1. Ti2IrSi2 [P4/mbm], (100) surface, 9.1 Å film: r2SCAN average DOS within approximately ±0.2 eV of the Fermi level 0.471 states/eV per atom
2. CuAgLa [C2/m]: r2SCAN cell volume per atom 22 A^3/atom
3. Sn2PtS4Se2, neutral Se vacancy (next to 1 Pt and 2 Sn) in a sheet, 27-atom cell, from the pure elements: PBEsol E$_{form}$ 1.6 eV
4. HfCo4Ge6 [I-42m], (100) surface, 9.2 Å film: HSE06 average DOS within approximately ±0.2 eV of the Fermi level 0.282 states/eV per atom
5. In$_{3}$ZnBa [I4mm]: r2SCAN average DOS within approximately ±0.2 eV of the Fermi level 0.342 states/eV per atom
6. (100) AlGa$_{3}$La surface [I4mm], 9.0 Å thin film: LDA average DOS within approximately ±0.2 eV of the Fermi level 0.314 states/eV per atom
7. LiC$_{2}$HO$_{2}$ [P$\bar{1}$], As$_{\mathrm{O}}$ defect (site 2 of 2), 1 out of 16: r2SCAN net spin magnetisation per cell 1 μ_B, maximum spin magnetic moment on a single atom 0.248 μ_B
8. MgCd7Te8 [R3m], Sb substituting for Te (site 2 of 8), 1 in 24: r²SCAN+rVV10+SOC (remark: doubtful: it includes the strain energy of another functional's geometry) substitution energy 1.7 eV